{"formula": "cubic BiLiSe2", "sg": "Fd-3m", "xc": "r²SCAN+rVV10", "cell volume per atom [Å³ per atom]": 23.9}
{"formula": "tetragonal AgBa2O4Sc", "sg": "P4/mmm", "case": "(210)-oriented surface", "xc": "r2SCAN", "surface energy [J m-2]": 0.94}
{"formula": "orthorhombic B3TaTi", "sg": "Cmcm", "xc": "PBEsol", "compression modulus [GPa]": 283}
{"formula": "hexagonal CoRu3", "sg": "P63/mmc", "case": "(0001)-oriented surface", "xc": "RPBE", "H adsorption energy (RPBE) [eV]": -0.54, "OH adsorption energy using the revised PBE functional of Hammer, Hansen and Nørskov [eV]": -0.12, "H adsorption energy minus OH adsorption energy (RPBE) [eV]": -0.42}
{"formula": "trigonal As2MgO6", "sg": "P-31m", "case": "(10-12)-oriented surface", "xc": "r²SCAN+rVV10", "ionisation energy [eV]": 7.73}
{"formula": "monoclinic C5Ta2Ti4", "sg": "C2/m", "case": "(10-1)-oriented surface", "xc": "r2SCAN", "electron work function [eV]": 3.76}
{"formula": "tetragonal CuMgPd2", "sg": "P4/mmm", "xc": "r2SCAN", "magnetic moment [Bohr magnetons per atom]": 0.00}
{"formula": "Cd7P2O4S6F4", "sg": "P-4", "xc": "r²SCAN+rVV10", "modulus of rigidity [GPa]": 13, "elastic modulus [GPa]": 34}
{"formula": "A15 Mo3Pt", "case": "(111)-oriented surface", "xc": "r2SCAN", "surface energy [J m-2]": 2.90}
{"formula": "hexagonal Al3GaP4", "sg": "P63mc", "xc": "HSE06", "cell volume per atom [Å³ per atom]": 20.5}
{"formula": "Ca2LaRh2O7", "sg": "Cmc21", "xc": "r²SCAN+rVV10", "remark": "the magnetic order is undecided", "magnetic moment [Bohr magnetons per atom]": 0.08}
{"formula": "defect chalcopyrite cobalt thiogallate", "xc": "r²SCAN+rVV10", "cell volume per atom [Å³ per atom]": 20.3}
{"formula": "Ti4Si2N3", "sg": "P63/mmc", "xc": "r2SCAN", "compression modulus [GPa]": 212}
{"formula": "trigonal CO2Zr6", "sg": "P-31m", "xc": "r2SCAN", "cell volume per atom [Å³ per atom]": 16.2}
{"formula": "orthorhombic B2CsNbO6", "sg": "Pmn21", "xc": "r2SCAN", "E_ST (hole) [eV]": 0.88, "STH level depth [eV]": 2.52}
{"formula": "rhombohedral La4NO4", "sg": "R-3m", "case": "(10-17)-oriented surface", "xc": "r²SCAN+rVV10", "electron work function [eV]": 2.13}
{"formula": "TaNbO5", "sg": "Pnma", "case": "(011) surface", "xc": "r2SCAN", "surface energy [J m-2]": 0.57}
{"formula": "hexagonal Li6Nb7O14", "sg": "P63/m", "xc": "SCAN", "crystallographic density D_x [g/cm3]": 5.68, "DOS at the Fermi level [per eV per atom]": 0.09}
{"formula": "monoclinic Si2ThY", "sg": "C2/c", "case": "(001)-oriented surface", "xc": "r2SCAN", "remark": "on (001)", "r2SCAN N2(g) dissociative chemisorption barrier [eV]": 0.00}
{"formula": "rhombohedral sodium lanthanum titanate", "sg": "R32", "xc": "HSE06", "theoretical min. direct gap [eV]": 3.71}
{"formula": "cubic Pd16Sc6Sn7", "sg": "Fm-3m", "xc": "r2SCAN", "theoretical electronic band gap [eV]": 0.00}
{"formula": "Ag2CdSnS4", "sg": "I-4", "case": "(110) surface", "xc": "the study of adsorption in HSE06 (starting from r²SCAN+rVV10's structures)", "S adsorption energy (HSE06) [eV]": 0.66}
{"formula": "hexagonal NPSc2", "sg": "P63/mmc", "xc": "r2SCAN", "crystallographic density D_x [g/cm3]": 3.77, "energy above the convex hull of competing phases [meV/atom]": 227, "cohesive energy of the solid [eV/atom]": 5.77, "DOS at the Fermi level [per eV per atom]": 0.19}
{"formula": "monoclinic Ca2Ga3LaO14Si2Zr", "sg": "C2", "case": "temperature: 300", "xc": "PET-MAD, anharmonic (SCPH), on a structure that the potential relaxed and DFT didn't", "degree of anharmonicity σ at 300 K from SCPH with a machine-learning interatomic potential, neglecting zero-point vibrations": 0.20}